Computed values

| Compound | Symmetry | Theory | Remark | Result |
|---|---|---|---|---|
| Sc2IBr2 | C2/m | r2SCAN+rVV10 shifted to the HSE06 gap | - | calculated onset above band gap 0.22 eV; onset of direct absorption at 10 per μm 1.50 eV; direct absorption at 589 nm 18 per μm; efficiency of an ideal solar cell 0.5 μm thick by direct absorption 24.8 % |
| Y2PbAt2 | R-3m, rhombohedral | r2SCAN+rVV10 shifted to the HSE06 gap | - | calculated onset above band gap 0.59 eV; onset of direct absorption at 10 per μm 1.04 eV; direct absorption at 589 nm 21 per μm; efficiency of an ideal solar cell 0.5 μm thick by direct absorption 7.6 % |
| RbLiZnTe2 | I-4m2, tetragonal | r2SCAN+rVV10 shifted to the HSE06 gap | - | calculated onset above band gap 0.05 eV; onset of direct absorption at 10 per μm 3.18 eV; direct absorption at 589 nm 0.00 per μm; efficiency of an ideal solar cell 0.5 μm thick by direct absorption 11.1 % |
| KAgBeF5 | C2/c, monoclinic | r2SCAN shifted to the HSE06 gap | - | calculated onset above band gap 0.09 eV; onset of direct absorption at 10 per μm 3.04 eV; direct absorption at 589 nm 0.00 per μm; efficiency of an ideal solar cell 0.5 μm thick by direct absorption 3.7 % |
| RbTl(SeH)2 | I4/m, tetragonal | r2SCAN+rVV10 shifted to the HSE06 gap | - | calculated onset above band gap 0.43 eV; onset of direct absorption at 10 per μm 3.34 eV; direct absorption at 589 nm 0.00 per μm; efficiency of an ideal solar cell 0.5 μm thick by direct absorption 7.9 % |
| AgCd2GaSe2S2 | Cm, monoclinic | r2SCAN+rVV10 shifted to the HSE06 gap | - | calculated onset above band gap 0.04 eV; onset of direct absorption at 10 per μm 3.20 eV; direct absorption at 589 nm 4.4 per μm; efficiency of an ideal solar cell 0.5 μm thick by direct absorption 28.4 % |
| K2ZnSnTe4 | I-42m, tetragonal | r2SCAN+rVV10 shifted to the HSE06 gap | - | calculated onset above band gap 0.86 eV; onset of direct absorption at 10 per μm 2.36 eV; direct absorption at 589 nm 0.61 per μm; efficiency of an ideal solar cell 0.5 μm thick by direct absorption 11.1 % |
| Ba4ZrSe6 | R-3c | r2SCAN+rVV10 shifted to the HSE06 gap | - | calculated onset above band gap 0.07 eV; onset of direct absorption at 10 per μm 2.58 eV; direct absorption at 589 nm 0.00 per μm; efficiency of an ideal solar cell 0.5 μm thick by direct absorption 14.4 % |
| Sr2HoOsO6 | C2/m, monoclinic | r2SCAN shifted to the HSE06 gap | 4f levels left out | calculated onset above band gap 0.70 eV; onset of direct absorption at 10 per μm 3.00 eV; direct absorption at 589 nm 0.00 per μm; efficiency of an ideal solar cell 0.5 μm thick by direct absorption 5.8 % |
| Li2Sr4Cd3P6 | Cmcm, orthorhombic | r2SCAN shifted to the HSE06 gap | - | calculated onset above band gap 0.37 eV; onset of direct absorption at 10 per μm 2.39 eV; direct absorption at 589 nm 6.1 per μm; efficiency of an ideal solar cell 0.5 μm thick by direct absorption 22.0 % |
| K4V2S7 | C2/m | r2SCAN+rVV10 shifted to the HSE06 gap | - | calculated onset above band gap 0.03 eV; onset of direct absorption at 10 per μm 2.07 eV; efficiency of an ideal solar cell 0.5 μm thick by direct absorption 25.5 % |
| CuMgInTe3 | Cm, monoclinic | r2SCAN+rVV10 shifted to the HSE06 gap | - | calculated onset above band gap 0.12 eV; onset of direct absorption at 10 per μm 2.17 eV; direct absorption at 589 nm 9.3 per μm; efficiency of an ideal solar cell 0.5 μm thick by direct absorption 28.9 % |
| SrGeRuO6 | P-31c, trigonal | r2SCAN shifted to the HSE06 gap | - | calculated onset above band gap 0.02 eV; onset of direct absorption at 10 per μm 1.85 eV; direct absorption at 589 nm 8.6 per μm; efficiency of an ideal solar cell 0.5 μm thick by direct absorption 27.9 % |
| Fr3KSe2 | P-4m2 | r2SCAN+rVV10 shifted to the HSE06 gap | - | calculated onset above band gap 0.72 eV; onset of direct absorption at 10 per μm 3.41 eV; direct absorption at 589 nm 0.00 per μm; efficiency of an ideal solar cell 0.5 μm thick by direct absorption 5.7 % |
| Tl2Ac2HfS6 | C2/m, monoclinic | r2SCAN+rVV10 shifted to the HSE06 gap | - | calculated onset above band gap 0.67 eV; onset of direct absorption at 10 per μm 3.47 eV; direct absorption at 589 nm 0.00 per μm; efficiency of an ideal solar cell 0.5 μm thick by direct absorption 3.8 % |
| W2MoTe4Se2 | P3m1, trigonal | r2SCAN+rVV10 shifted to the HSE06 gap | - | calculated onset above band gap 0.72 eV; onset of direct absorption at 10 per μm 1.73 eV; direct absorption at 589 nm 27 per μm; efficiency of an ideal solar cell 0.5 μm thick by direct absorption 12.8 % |
| Ca3Nd2PuN6 | C2/m, monoclinic | r2SCAN shifted to the HSE06 gap | 4f levels left out | calculated onset above band gap 0.24 eV; onset of direct absorption at 10 per μm 1.66 eV; direct absorption at 589 nm 6.3 per μm; efficiency of an ideal solar cell 0.5 μm thick by direct absorption 24.8 % |
| CsPdHBr6 | P-1, triclinic | r2SCAN+rVV10 shifted to the HSE06 gap | - | calculated onset above band gap 0.18 eV; onset of direct absorption at 10 per μm 1.54 eV; direct absorption at 589 nm 37 per μm; efficiency of an ideal solar cell 0.5 μm thick by direct absorption 27.1 % |
| Rb4K2In2O5 | C2/m, monoclinic | r2SCAN shifted to the HSE06 gap | - | calculated onset above band gap 0.04 eV; onset of direct absorption at 10 per μm 2.69 eV; direct absorption at 589 nm 0.00 per μm; efficiency of an ideal solar cell 0.5 μm thick by direct absorption 10.3 % |
| C13H8Br2INO | P-1, triclinic | r2SCAN+rVV10 shifted to the HSE06 gap | - | calculated onset above band gap 0.02 eV; onset of direct absorption at 10 per μm 2.82 eV; direct absorption at 589 nm 0.00 per μm; efficiency of an ideal solar cell 0.5 μm thick by direct absorption 6.8 % |
| Ba3CaSn2 | Ibam, orthorhombic | r2SCAN shifted to the HSE06 gap | - | calculated onset above band gap 0.05 eV; onset of direct absorption at 10 per μm 1.36 eV; direct absorption at 589 nm 62 per μm; efficiency of an ideal solar cell 0.5 μm thick by direct absorption 11.8 % |
| PbPuO5 | C2/c, monoclinic | r2SCAN shifted to the HSE06 gap | - | calculated onset above band gap 0.00 eV; onset of direct absorption at 10 per μm 2.23 eV; direct absorption at 589 nm 5.8 per μm; efficiency of an ideal solar cell 0.5 μm thick by direct absorption 24.8 % |
| Rb3AuBr6 | Immm | r2SCAN+rVV10 shifted to the HSE06 gap | - | calculated onset above band gap 0.08 eV; onset of direct absorption at 10 per μm 1.92 eV; direct absorption at 589 nm 47 per μm; efficiency of an ideal solar cell 0.5 μm thick by direct absorption 26.8 % |
| SrBi2Se4 | Cmcm, orthorhombic | r2SCAN+rVV10 shifted to the HSE06 gap | - | calculated onset above band gap 0.28 eV; onset of direct absorption at 10 per μm 2.06 eV; direct absorption at 589 nm 11 per μm; efficiency of an ideal solar cell 0.5 μm thick by direct absorption 26.2 % |
| BaYAlSe4 | P21/m, monoclinic | r2SCAN+rVV10 shifted to the HSE06 gap | - | calculated onset above band gap 1.03 eV; onset of direct absorption at 10 per μm 3.73 eV; direct absorption at 589 nm 0.00 per μm; efficiency of an ideal solar cell 0.5 μm thick by direct absorption 2.8 % |
| RbLaPo2 | R-3m, rhombohedral | r2SCAN shifted to the HSE06 gap + SOC | - | calculated onset above band gap 0.73 eV; onset of direct absorption at 10 per μm 2.14 eV; direct absorption at 589 nm 8.1 per μm; efficiency of an ideal solar cell 0.5 μm thick by direct absorption 12.8 % |
| NaAgAlF6 | P42nm, tetragonal | r2SCAN shifted to the HSE06 gap | - | calculated onset above band gap 0.01 eV; onset of direct absorption at 10 per μm 3.24 eV; direct absorption at 589 nm 0.00 per μm; efficiency of an ideal solar cell 0.5 μm thick by direct absorption 4.8 % |
| AgHgNpCl6 | P312, trigonal | r2SCAN+rVV10 shifted to the HSE06 gap | - | calculated onset above band gap 0.21 eV; onset of direct absorption at 10 per μm 2.16 eV; direct absorption at 589 nm 6.1 per μm; efficiency of an ideal solar cell 0.5 μm thick by direct absorption 23.1 % |
| Y7PtBr12 | R-3, rhombohedral | r2SCAN+rVV10 shifted to the HSE06 gap | - | calculated onset above band gap 0.28 eV; onset of direct absorption at 10 per μm 1.28 eV; direct absorption at 589 nm 20 per μm; efficiency of an ideal solar cell 0.5 μm thick by direct absorption 12.7 % |
| Tl3PaF7 | Cm, monoclinic | r2SCAN shifted to the HSE06 gap | - | calculated onset above band gap 0.06 eV; onset of direct absorption at 10 per μm 6.10 eV; direct absorption at 589 nm 1.3 per μm; efficiency of an ideal solar cell 0.5 μm thick by direct absorption 17.5 % |
| V4O3F5 | Cm, monoclinic | r2SCAN+U shifted to the HSE06 gap | - | calculated onset above band gap 0.16 eV; onset of direct absorption at 10 per μm 1.11 eV; direct absorption at 589 nm 26 per μm; efficiency of an ideal solar cell 0.5 μm thick by direct absorption 26.3 % |
| LiY2MoO6 | P21/c, monoclinic | r2SCAN+U shifted to the HSE06 gap | - | calculated onset above band gap 0.08 eV; onset of direct absorption at 10 per μm 3.93 eV; direct absorption at 589 nm 6.3 per μm; efficiency of an ideal solar cell 0.5 μm thick by direct absorption 15.8 % |